First-principles data

At the r2SCAN on HSE06 geometries level, a substitutional Y impurity at the Hf site in monoclinic HfO<sub>2</sub> (charge 0, spin 1/2, about C1 symmetry, nucleus: O with 2 Hf at 1.99 to 2.10 Å and 1 Y at 2.16 Å, 2.9 Å from the atom with the most spin) (remark: a lower, rearranged state exists; in a test radical the isotropic part was over 25% off the all-electron value) shows an isotropic ¹⁷O hyperfine coupling a of -7.50 MHz and an axial ¹⁷O hyperfine coupling b (A∥ = a + 2b) of -7.02 MHz. According to PBEsol on HSE06 geometries, Mg on Al's site next to a vacancy of Al in α-Al2O3 in R-3c (charge -1, spin 1/2, about C1 symmetry, nucleus: O with 3 Al at 1.86 to 1.92 Å, with the most spin) (remark: the ground state is unsure) has an isotropic ¹⁷O hyperfine coupling a of -26.5 MHz, an axial ¹⁷O hyperfine coupling b (A∥ = a + 2b) of -88.4 MHz, a quadrupole coupling eQVzz/h of ¹⁷O of -8.37 MHz and a net spin on the atom (in its Voronoi cell) of 0.572 electrons. At the DD-PBE0 on HSE06 geometries level, a substitutional Ni impurity at the Ga site in monoclinic Ga<sub>2</sub>O<sub>3</sub> (charge 0, spin 1/2, on the Ga site with 6 O at a mean 2.00 Å, about C1 symmetry, nucleus: O with 2 Ga at 1.81 to 1.90 Å and 1 Ni at 2.03 Å, 2.03 Å from the atom with the most spin) shows an isotropic ¹⁷O hyperfine coupling a of -65.2 MHz, an axial ¹⁷O hyperfine coupling b (A∥ = a + 2b) of -15.8 MHz, a quadrupole coupling eQVzz/h of ¹⁷O of 5.13 MHz and a net spin on the atom (in its Voronoi cell) of 0.090 electrons. At the r2SCAN on HSE06 geometries level, a substitutional Mg impurity at the Si site complexed with a missing O atom in α-quartz SiO<sub>2</sub> in P3<sub>2</sub>21 (charge +1, spin 1/2, about C1 symmetry, nucleus: O with 1 Si at 1.57 Å and 1 Mg at 1.80 Å, 2.82 Å from the atom with the most spin) (remark: HSE06, which gave the structure, may spread the hole too far; in a test radical the isotropic part was over 25% off the all-electron value) shows an isotropic ¹⁷O hyperfine coupling a of -19.7 MHz and an axial ¹⁷O hyperfine coupling b (A∥ = a + 2b) of -17.2 MHz. At the r2SCAN on HSE06 geometries level, Cu on Zn's site next to a vacancy of O in wurtzite ZnO in P63mc (charge +2, spin 1/2, about Cs symmetry, nucleus: O with 4 Zn at 1.97 to 1.98 Å, 5.07 Å from the atom with the most spin) (remark: in a test radical the isotropic part was over 25% off the all-electron value) shows an isotropic ¹⁷O hyperfine coupling a of -2.30 MHz and an axial ¹⁷O hyperfine coupling b (A∥ = a + 2b) of -1.43 MHz. According to PBEsol on HSE06 geometries, a substitutional Ge impurity at the Si site complexed with O in an interstitial position in beta-Si<sub>3</sub>N<sub>4</sub> (charge -1, spin 1/2, about C1 symmetry, nucleus: O with 1 Si at 1.76 Å, part of the defect and with the most spin) (remark: this charge is never the stable one) has an isotropic ¹⁷O hyperfine coupling a of -26.8 MHz, an axial ¹⁷O hyperfine coupling b (A∥ = a + 2b) of -103 MHz, a quadrupole coupling eQVzz/h of ¹⁷O of -9.82 MHz and a net spin on the atom (in its Voronoi cell) of 0.657 electrons. According to r2SCAN on HSE06 geometries, a substitutional N impurity at the O site in anatase TiO<sub>2</sub> in I4<sub>1</sub>/amd (charge 0, spin 1/2, about C2v symmetry, nucleus: O with 3 Ti at 1.92 to 2.00 Å, 4.07 Å from the atom with the most spin) (remark: this charge is never the stable one; in a test radical the isotropic part was over 25% off the all-electron value) has an isotropic ¹⁷O hyperfine coupling a of 1.53 MHz and an axial ¹⁷O hyperfine coupling b (A∥ = a + 2b) of -0.09 MHz. At the PBEsol on HSE06 geometries level, a missing Y atom in cubic Y<sub>2</sub>O<sub>3</sub> (charge +1, spin 1, on the Y site with 6 O at a mean 2.28 Å, about C1 symmetry, nucleus: O with 4 Y at 2.29 to 2.31 Å, 6.38 Å from the atom with the most spin, mean of 2 alike) (remark: the state is in doubt) shows an isotropic ¹⁷O hyperfine coupling a of -1.33 MHz, an axial ¹⁷O hyperfine coupling b (A∥ = a + 2b) of -2.45 MHz, a quadrupole coupling eQVzz/h of ¹⁷O of 1.07 MHz and a net spin on the atom (in its Voronoi cell) of 0.030 electrons. According to PBEsol on HSE06 geometries, H in an interstitial position complexed with an O interstitial in monoclinic HfZrO<sub>4</sub> in Pc (polar orthorhombic phase, Hf and Zr in alternate (001) planes, charge 0, spin 1/2, about C1 symmetry, nucleus: O with 2 O at 2.05 to 2.30 Å, 2 Hf at 2.08 to 2.13 Å and 1 Zr at 2.23 Å, part of the defect and with the most spin) (remark: this charge is never the stable one) has an isotropic ¹⁷O hyperfine coupling a of -35.5 MHz, an axial ¹⁷O hyperfine coupling b (A∥ = a + 2b) of -78.3 MHz, a quadrupole coupling eQVzz/h of ¹⁷O of -6.88 MHz and a net spin on the atom (in its Voronoi cell) of 0.495 electrons. At the DD-PBE0 on HSE06 geometries level, a substitutional P impurity at the Si site in zircon-type HfSiO<sub>4</sub> (charge -2, spin 1/2, about C1 symmetry, nucleus: O with 1 Si at 1.67 Å and 2 Hf at 2.10 to 2.12 Å, 2.72 Å from the atom with the most spin) (remark: this charge is never the stable one) shows an isotropic ¹⁷O hyperfine coupling a of -17.5 MHz, an axial ¹⁷O hyperfine coupling b (A∥ = a + 2b) of -1.99 MHz, a quadrupole coupling eQVzz/h of ¹⁷O of -2.36 MHz and a net spin on the atom (in its Voronoi cell) of 0.014 electrons. At the PBEsol on HSE06 geometries level, a substitutional Si impurity at the Ga site complexed with a missing Ga atom in monoclinic InGaZnO<sub>4</sub> in P2/m (Ga and Zn ordered in rows, charge -1, spin 1/2, about C1 symmetry, nucleus: O with 3 In at 2.09 to 2.11 Å, 3.17 Å from the atom with the most spin) (remark: this charge is never the stable one) shows an isotropic ¹⁷O hyperfine coupling a of -6.21 MHz, an axial ¹⁷O hyperfine coupling b (A∥ = a + 2b) of -10.1 MHz, a quadrupole coupling eQVzz/h of ¹⁷O of 2.27 MHz and a net spin on the atom (in its Voronoi cell) of 0.067 electrons. According to HSE, a missing Sn atom complexed with H in an interstitial position in cassiterite (SnO<sub>2</sub>) (charge -2, spin 1/2, about C1 symmetry, nucleus: O with 2 Sn at 2.07 to 2.10 Å, with the most spin) has an isotropic ¹⁷O hyperfine coupling a of -50.0 MHz, an axial ¹⁷O hyperfine coupling b (A∥ = a + 2b) of -134 MHz, a quadrupole coupling eQVzz/h of ¹⁷O of -14.3 MHz, a field-gradient asymmetry η of 0.68, a net spin on the atom (in its Voronoi cell) of 0.915 electrons and a net s spin on the atom (in its PAW sphere) of 0.013 electrons. At the DD-PBE0 on HSE06 geometries level, a substitutional C impurity at the O site in cubic MgO in Fm-3m (charge +3, spin 1/2, about Cs symmetry, nucleus: O with 1 C at 1.43 Å and 5 Mg at 2.11 to 2.41 Å, 1.43 Å from the atom with the most spin, mean of 2 alike) (remark: this charge is never the stable one) shows an isotropic ¹⁷O hyperfine coupling a of -16.8 MHz, an axial ¹⁷O hyperfine coupling b (A∥ = a + 2b) of -18.1 MHz, a quadrupole coupling eQVzz/h of ¹⁷O of -8.40 MHz and a net spin on the atom (in its Voronoi cell) of 0.097 electrons.